Calculated properties

At the r2SCAN+rVV10 shifted to the HSE06 gap level, Ag2AsCl5 in P1 shows a refractive index at long wavelengths of 2.05, an electronic permittivity of 4.18, a refractive index at 589 nm of 2.12, a birefringence at long wavelengths of 0.113, a birefringence at 589 nm of 0.149 and a Abbe number of 19.

According to r2SCAN+rVV10 shifted to the HSE06 gap, CsLiMnSe₂ in I4̄m2 has a refractive index at long wavelengths of 2.13, an electronic permittivity of 4.54, a refractive index at 589 nm of 2.23, a birefringence at long wavelengths of 0.089, a birefringence at 589 nm of 0.118 and a Abbe number of 15.

According to r2SCAN+rVV10 shifted to the HSE06 gap, C11H17Br2N3Zn in P-1 has a refractive index at long wavelengths of 1.76, an electronic permittivity of 3.08, a refractive index at 589 nm of 1.80, a birefringence at long wavelengths of 0.213, a birefringence at 589 nm of 0.252 and a Abbe number of 23.

At the r2SCAN shifted to the HSE06 gap + spin-orbit coupling level, CaThN₂ in I4₁/amd shows a refractive index at long wavelengths of 2.55, an electronic permittivity of 6.49, a refractive index at 589 nm of 2.80, a birefringence at long wavelengths of 0.010, a birefringence at 589 nm of 0.029 and an onset of direct absorption at 1 per μm of 2.24 eV.

At the r2SCAN shifted to the HSE06 gap level, Sr₂NpVO₆ in P2₁/c shows a refractive index at long wavelengths of 2.50, an electronic permittivity of 6.27, a refractive index at 589 nm of 3.54, a birefringence at long wavelengths of 0.067, a birefringence at 589 nm of 0.311 and an onset of direct absorption at 1 per μm of 2.00 eV.

According to r2SCAN+rVV10 shifted to the HSE06 gap, C₄H₉CaCl₂N₃O₁₁ in P1̄ has a refractive index at long wavelengths of 1.66, an electronic permittivity of 2.74, a refractive index at 589 nm of 1.68, a birefringence at long wavelengths of 0.219, a birefringence at 589 nm of 0.247 and a Abbe number of 36.

At the r2SCAN shifted to the HSE06 gap level, SrTiSi2O7 in Cmcm shows a refractive index at long wavelengths of 1.73, an electronic permittivity of 3.01, a refractive index at 589 nm of 1.75, a birefringence at long wavelengths of 0.107, a birefringence at 589 nm of 0.114 and a Abbe number of 53.

According to r2SCAN shifted to the HSE06 gap, NaSnO(AsO₄) in C2/c has a refractive index at long wavelengths of 1.76, an electronic permittivity of 3.09, a refractive index at 589 nm of 1.78, a birefringence at long wavelengths of 0.044, a birefringence at 589 nm of 0.046 and a Abbe number of 42.